{"compound": "Sr4PdAu7Sn2Ge6", "space_group": "I-42m", "method": "PET-OMAD-S (machine-learned potential)", "transverse acoustic velocity vT in polycrystalline form [km/s]": 1.592, "ΘD (elastic) [K]": 191.7}
{"compound": "K3AgAu2As2", "space_group": "C2/m", "method": "PET-OMat-S (machine-learned potential)", "transverse acoustic velocity vT in polycrystalline form [km/s]": 1.208, "ΘD (elastic) [K]": 130.9}
{"compound": "Mg8Zn2S8TeSe", "space_group": "Cm", "method": "MACE-MPA-0 (machine-learned potential)", "transverse acoustic velocity vT in polycrystalline form [km/s]": 2.600, "ΘD (elastic) [K]": 301.8}
{"compound": "HfZr5GaSb2", "space_group": "Amm2", "method": "PET-MAD-S 1.6 (machine-learned potential)", "transverse acoustic velocity vT in polycrystalline form [km/s]": 2.474, "ΘD (elastic) [K]": 293.5}
{"compound": "CdHg6SeTe2S4", "space_group": "Cm", "method": "Stillinger-Weber (force field)", "transverse acoustic velocity vT in polycrystalline form [km/s]": 1.648, "ΘD (elastic) [K]": 181.9}
{"compound": "Cd2MgZn3O6", "space_group": "Cm", "method": "MACE-MPA-0 (machine-learned potential)", "transverse acoustic velocity vT in polycrystalline form [km/s]": 2.369, "ΘD (elastic) [K]": 332.5}
{"compound": "Ca2Pd2Al4SiGe", "space_group": "Amm2", "method": "DFT-r2SCAN", "transverse acoustic velocity vT in polycrystalline form [km/s]": 3.441, "ΘD (elastic) [K]": 428.5}
{"compound": "Sr3Sn2GeF18", "space_group": "R32", "method": "SevenNet-l3i5+D3(BJ) (machine-learned potential)", "transverse acoustic velocity vT in polycrystalline form [km/s]": 1.722, "ΘD (elastic) [K]": 225.1}
{"compound": "Cd4Sn3GeAs8", "space_group": "C2", "method": "PET-MAD-S 1.6 (machine-learned potential)", "transverse acoustic velocity vT in polycrystalline form [km/s]": 2.070, "ΘD (elastic) [K]": 228.1}
{"compound": "BeZn2CdSeTe3", "space_group": "Cm", "method": "PET-OMAD-S (machine-learned potential)", "transverse acoustic velocity vT in polycrystalline form [km/s]": 1.993, "ΘD (elastic) [K]": 222.6}
{"compound": "LaInZnTe2Se", "space_group": "Pm", "method": "DFT-HSE06", "transverse acoustic velocity vT in polycrystalline form [km/s]": 1.559, "ΘD (elastic) [K]": 157.1}
{"compound": "BaSrIn4O8", "space_group": "Pm", "method": "SevenNet-0 (machine-learned potential)", "transverse acoustic velocity vT in polycrystalline form [km/s]": 2.456, "ΘD (elastic) [K]": 326.6}
{"compound": "Mg8Ni5PdCu2", "space_group": "P2/m", "method": "MACE-MPA-0 (machine-learned potential)", "transverse acoustic velocity vT in polycrystalline form [km/s]": 2.537, "ΘD (elastic) [K]": 344.4}
{"compound": "Sc3Hf", "space_group": "Pmmn", "method": "DFT-PBEsol", "transverse acoustic velocity vT in polycrystalline form [km/s]": 2.668, "ΘD (elastic) [K]": 311.2}
{"compound": "CuZnCdInS4", "space_group": "I-4", "method": "DFT-r2SCAN", "transverse acoustic velocity vT in polycrystalline form [km/s]": 2.361, "ΘD (elastic) [K]": 282.9}
{"compound": "Sr3CaMgIn3", "space_group": "R3m", "method": "PET-OMat-S (machine-learned potential)", "transverse acoustic velocity vT in polycrystalline form [km/s]": 1.758, "ΘD (elastic) [K]": 181.9}
{"compound": "Ba4SrCa3Bi4", "space_group": "I-42m", "method": "DFT-r2SCAN", "transverse acoustic velocity vT in polycrystalline form [km/s]": 1.520, "ΘD (elastic) [K]": 147.0}
{"compound": "Pd6AgAlGa", "space_group": "Fmm2", "method": "DFT-r2SCAN", "transverse acoustic velocity vT in polycrystalline form [km/s]": 2.087, "ΘD (elastic) [K]": 284.9}
{"compound": "Y4SnSiS2", "space_group": "I-4m2", "method": "HISS", "transverse acoustic velocity vT in polycrystalline form [km/s]": 3.282, "ΘD (elastic) [K]": 371.8}
{"compound": "AlGa3P4S12Se4", "space_group": "P1", "method": "PET-MAD-S 1.6+D3(BJ) (machine-learned potential)", "transverse acoustic velocity vT in polycrystalline form [km/s]": 2.406, "ΘD (elastic) [K]": 278.7}
{"compound": "Cd6ZnHg3Se2Te8", "space_group": "Pm", "method": "PET-MAD-S 1.6 (machine-learned potential)", "transverse acoustic velocity vT in polycrystalline form [km/s]": 1.470, "ΘD (elastic) [K]": 153.0}
{"compound": "TiMoW4PtAl", "space_group": "Pm", "method": "MACE-MPA-0 (machine-learned potential)", "transverse acoustic velocity vT in polycrystalline form [km/s]": 2.775, "ΘD (elastic) [K]": 369.7}
{"compound": "Ba4SiGe7", "space_group": "R3", "method": "PET-OMAD-S (machine-learned potential)", "transverse acoustic velocity vT in polycrystalline form [km/s]": 2.325, "ΘD (elastic) [K]": 256.0}
{"compound": "Ca3PbGe2O8", "space_group": "C2", "method": "DFT-r2SCAN", "transverse acoustic velocity vT in polycrystalline form [km/s]": 2.665, "ΘD (elastic) [K]": 365.2}